Computed values

When the gas-phase dissociative ionization e⁻ + InCl3(PH3) → InCl3 + PH3⁺ + 2 e⁻ is calculated with r²SCAN-D4//ωB97X-D3(BJ) (remark: not checked against measurements), the thermodynamic threshold (T = 0 K) is 10.40 eV. We ran r²SCAN-D4//ωB97X-D3(BJ) on the gas-phase ion-pair formation e⁻ + GeCl3(acac) → GeCl3⁻ + acac⁺ (rearranged) + e⁻ (acac: acetylacetonato) (remark: not checked against measurements) and found that its thermodynamic threshold (T = 0 K) is 7.56 eV. We ran ωB97M-V//ωB97X-D3(BJ) on the gas-phase dissociative ionization e⁻ + c-C3H6 → C3H5⁺ (SMILES [CH]1CC1) (rearranged) + H + 2 e⁻ (parent molecule: cyclopropane) and found that its thermodynamic threshold (T = 0 K) is 11.40 eV. We ran CCSD(T)//ωB97X-D3(BJ) on the dissociation of an isolated CoCl(CO) molecule into Co(CO) and Cl⁻ upon capture of a free electron (remark: not checked against measurements) and found that its thermodynamic threshold (T = 0 K) is 1.12 eV. We ran r²SCAN-D4//ωB97X-D3(BJ) on the gas-phase ion-pair formation e⁻ + CFClI → CFI⁺ + Cl⁻ + e⁻ (remark: not checked against measurements) and found that its thermodynamic threshold (T = 0 K) is 8.46 eV. We ran ωB97M-V//ωB97X-D3(BJ) on the gas-phase dissociative electron attachment e⁻ + CFBrI → CBrI + F⁻ (remark: not checked against measurements) and found that its thermodynamic threshold (T = 0 K) is 0.99 eV. We ran CCSD(T)//ωB97X-D3(BJ) on the PH₃⁺ + Ni⁻ ion-pair channel in gas-phase electron–Ni(PH₃) collisions (remark: not checked against measurements; some of this molecule's thresholds have a large triples correction) and found that its thermodynamic threshold (T = 0 K) is 9.94 eV. We ran PBE0-D3(BJ)//ωB97X-D3(BJ) on O-atom loss on electron ionization of gaseous WO₂H (products: W(O)H⁺ + O + 2 e⁻) (remark: not checked against measurements) and found that its thermodynamic threshold (T = 0 K) is 15.10 eV. We ran B2GP-PLYP-D3(BJ)//ωB97X-D3(BJ) on the gas-phase dissociative electron attachment e⁻ + Si(OH)(OtBu) → Si(OtBu) + OH⁻ (remark: not checked against measurements) and found that its thermodynamic threshold (T = 0 K) is 3.53 eV. We ran r²SCAN-D4//ωB97X-D3(BJ) on the gas-phase electron-impact dissociative ionization e + SnCl₃(NCO) → SnCl₃⁺ + NCO + 2e (remark: not checked against measurements) and found that its thermodynamic threshold (T = 0 K) is 12.07 eV. We ran B2GP-PLYP-D3(BJ)//ωB97X-D3(BJ) on the O-loss channel forming MoO(NH₂)₂⁻ in DEA to gaseous MoO₂(NH₂)₂ (remark: not checked against measurements) and found that its thermodynamic threshold (T = 0 K) is 6.07 eV. We ran r²SCAN-D4//ωB97X-D3(BJ) on the gas-phase dissociative ionization e⁻ + ZnCl(OEt) → Zn(OEt) + Cl⁺ + 2 e⁻ (remark: not checked against measurements) and found that its thermodynamic threshold (T = 0 K) is 17.47 eV. When the Br-loss channel forming ReO₂⁻ in DEA to gaseous ReO₂Br is calculated with PBE0-D3(BJ)//ωB97X-D3(BJ) (remark: not checked against measurements), the thermodynamic threshold (T = 0 K) is 1.71 eV. When the H-loss channel forming ReH₂⁻ in DEA to gaseous ReH₃ is calculated with PBE0-D3(BJ)//ωB97X-D3(BJ) (remark: not checked against measurements; a ground state's spin is unsure), the thermodynamic threshold (T = 0 K) is 1.36 eV. When the gas-phase reaction e + TiF₄(C₂H₄) → C₂H₄⁺ + TiF₄ + 2e is calculated with B2GP-PLYP-D3(BJ)//ωB97X-D3(BJ) (remark: not checked against measurements), the thermodynamic threshold (T = 0 K) is 10.44 eV. When the gas-phase ion-pair formation e⁻ + Ti(NMe2)2(OH) → Ti(NMe2)(OH)⁺ + NMe2⁻ + e⁻ is calculated with ωB97M-V//ωB97X-D3(BJ) (remark: not checked against measurements), the thermodynamic threshold (T = 0 K) is 9.17 eV. We ran ωB97M-V//ωB97X-D3(BJ) on the gas-phase dissociative electron attachment e⁻ + CH2FCN → CH2F + CN⁻ (parent molecule: fluoroacetonitrile) (remark: not checked against measurements) and found that its thermodynamic threshold (T = 0 K) is 1.03 eV. We ran r²SCAN-D4//ωB97X-D3(BJ) on the dissociation of an isolated FeH(CO)₄ molecule into Fe(CO)₄ and H⁻ upon capture of a free electron (remark: not checked against measurements; the double hybrid and the other functionals disagree; a ground state's spin is unsure) and found that its thermodynamic threshold (T = 0 K) is 1.91 eV. We ran PBE0-D3(BJ)//ωB97X-D3(BJ) on the gas-phase dissociative ionization e⁻ + Sb(iPr)Cl2 → SbCl2 + iPr⁺ + 2 e⁻ (remark: not checked against measurements) and found that its thermodynamic threshold (T = 0 K) is 9.57 eV. We ran B2GP-PLYP-D3(BJ)//ωB97X-D3(BJ) on the gas-phase dissociative ionization e⁻ + AsH2Me → AsHMe + H⁺ + 2 e⁻ (remark: not checked against measurements) and found that its thermodynamic threshold (T = 0 K) is 16.57 eV. When the gas-phase dissociative ionization e⁻ + LaCl2(SMe) → LaCl(SMe)⁺ + Cl + 2 e⁻ is calculated with CCSD(T)//ωB97X-D3(BJ) (remark: not checked against measurements), the thermodynamic threshold (T = 0 K) is 10.86 eV. We ran PBE0-D3(BJ)//ωB97X-D3(BJ) on the gas-phase dissociative electron attachment e⁻ + SbOF2 → SbOF + F⁻ (remark: not checked against measurements) and found that its thermodynamic threshold (T = 0 K) is -0.17 eV. When the gas-phase dissociative electron attachment e⁻ + ZrF(OH)2 → Zr(OH)2 + F⁻ is calculated with r²SCAN-D4//ωB97X-D3(BJ) (remark: not checked against measurements; a ground state's spin is unsure), the thermodynamic threshold (T = 0 K) is 3.65 eV. When the gas-phase ion-pair formation e⁻ + TaCl3I → TaCl3⁺ + I⁻ + e⁻ is calculated with B2GP-PLYP-D3(BJ)//ωB97X-D3(BJ) (remark: not checked against measurements), the thermodynamic threshold (T = 0 K) is 7.68 eV.